r²SCAN gives cubic Cr2 Fe1 O4 (Fd-3m) a spin moment of Fe of 3.25 μB.